Calculated properties

BaSrZn2Cl8 (I-4) / DFT-HSE06 / calculated smallest direct gap: 6.034 eV / median optical transition energy: 10.89 eV
BiBr3 (P21/c), +1% uniaxial strain along [010] / r2SCAN+D3(BJ) / calculated smallest direct gap: 3.062 eV
Li4H16PN3C4O12 (P1) / r2SCAN+rVV10 / calculated smallest direct gap: 5.958 eV
ZnS (zinc sulphide) (P3m1) / HISS / calculated smallest direct gap: 3.928 eV; vs measured: ZnS (sphalerite, F-43m): band gap = 3.67 eV
LiH3NBr (P21), in the unit cell of LiH3NI / r2SCAN+D3(BJ) / calculated smallest direct gap: 4.754 eV
C4O2Se4 (P21/c), under 6 GPa / HSE06+D3 / calculated smallest direct gap: 3.223 eV
Zn3Bi2S2Cl8 (C2/m) / PBE0@PBE / calculated smallest direct gap: 4.480 eV
RbPbBi (P63mc), on the lattice of RbSnBi / DFT-PBEsol / calculated smallest direct gap: 0.294 eV
AgCN (silver cyanide) (R3m), -0.5% biaxial strain parallel to (11-20) / GW (G0W0 from PBEsol) / calculated smallest direct gap: 5.948 eV
SnGeBi4Se8, nanosheet / HSEsol / calculated smallest direct gap: 0.478 eV
HfZrPdS6 (P1), +2% biaxial strain parallel to (010) / HSE06+D3 / calculated smallest direct gap: 1.662 eV / elastic strain energy: 8.432 meV/atom / mean in-plane normal stress in the tension-positive convention: 3.129 GPa
Ga2B5N6P (R3m), +2% biaxial strain parallel to (0001) / GFN1-xTB (tight binding) / calculated smallest direct gap: 0.822 eV
BaSrHf2O6 (Fm-3m) / DD-PBE0 / calculated smallest direct gap: 5.825 eV
Cd5ZnSSe5 (P3m1), -2% biaxial strain in the (0001) plane / GLLB-SC / calculated smallest direct gap: 1.332 eV
HfTiS3Se (Cm) / r2SCANh / calculated smallest direct gap: 0.971 eV
C2H2N2S2 (Pbca), under 3 GPa / HISS (remark: doubtful: the cells may differ in a second way, such as a distortion that only some of them made, so their differences needn't come from the stated change) / calculated smallest direct gap: 4.136 eV
CuZnScO3 (P3m1) / HSE06+D3(BJ) / calculated smallest direct gap: 2.108 eV
Ca2LaNbO6 (C2/m) / r2SCANh / calculated smallest direct gap: 4.589 eV
Sr3MoO6 (P21/c) / DFT-HSE06 / calculated smallest direct gap: 3.884 eV
Pb2CdSnTe4 (R3m), -1.5% strain applied along the [0001] axis / GW (G0W0 from PBE) / calculated smallest direct gap: 0.810 eV
C6H2F4O2 (P21/c) / DD-RSH-CAM / calculated smallest direct gap: 6.720 eV
Tl2SnCl6 (thallium hexachlorostannate) (Fm-3m), +1.5% biaxial strain parallel to (001) / HSE06@PBE / calculated smallest direct gap: 3.646 eV
SrLa2SnO6 (R3), +1% biaxial strain in the (0001) plane / DD-PBE0 / calculated smallest direct gap: 5.851 eV
Cs3Rb2CuSbP (R3m) / evGW@r2SCAN / calculated smallest direct gap: 2.440 eV
NaAg2AlCl6 (R3) / DFT-HSE06 / calculated smallest direct gap: 4.308 eV
Ta2Ga2O2BrCl7 (P1) / DFT-HSE06 / calculated smallest direct gap: 2.499 eV
SrGaSiH (P3m1) / GW (G0W0 from HSE06) / calculated smallest direct gap: 1.877 eV
zircon (ZrSiO4) / GLLB-SC / calculated smallest direct gap: 8.453 eV
Ga2B3N5 (Cm) / DFT-HSE06 / calculated smallest direct gap: 5.108 eV
MgTeMoO6 (P21212) / DFT-HSE06 / calculated smallest direct gap: 4.266 eV
Bi2GeO5 (Cmc21), under biaxial strain of +2% in the (100) plane, other dimensions fixed / DFT-r2SCAN / calculated smallest direct gap: 2.954 eV; vs measured: Bi2GeO5 (orthorhombic, Cmc21): optical gap = 3.35 eV (powder, nanostructure, from absorption edge near 370 nm, nanosheet microflowers, UV-vis diffuse reflectance)
BaSrZr2O6 (Amm2), -2% biaxial strain parallel to (100) / HSE06@PBE / calculated smallest direct gap: 5.377 eV